Task: estimate the rVV10 result for Fe2AsBr (space group #156) (4 GPa).
Answer: length of lattice vector a 3.547 angstrom, c-axis length 6.868 angstrom, mass density 5.914 g/cc, average distance from each atom to its closest neighbor 2.423 angstrom and average distance from the Fe site to its 7 nearest neighbors 2.454 angstrom

Task: estimate the PBE result for ErMn2C2 (space group #15).
Answer: length of lattice vector a 7.858 angstrom, unit-cell edge length b 5.393 angstrom, c-axis length 6.450 angstrom and ∠(a, c) of the conventional cell 123.0 deg

Q: What does PBEsol give for GaAlB2N4 (space group #8) (-1.5% axial strain in the [001] direction)?
A: The length of lattice vector a is 10.49 angstrom, the unit-cell edge length b is 2.837 angstrom, the c-axis length is 4.940 angstrom, the mass density is 4.416 g/cc, the average distance from each atom to its closest neighbor is 1.662 angstrom and the smallest first-neighbour distance of boron is 1.509 angstrom.

Task: estimate the PBE+D3(BJ) result for 1T-HfSe2 (space group P-3m1).
Answer: length of lattice vector a 3.715 angstrom, c-axis length 6.067 angstrom, mass density 7.704 g/cc, average distance from each atom to its closest neighbor 2.669 angstrom, smallest first-neighbour distance of hafnium 2.669 angstrom and first-shell Hf bond distance (max.) 2.669 angstrom
Experimentally, it has a = 3.744 Å (CdI2 type) and a density of 7.46 g/cm³.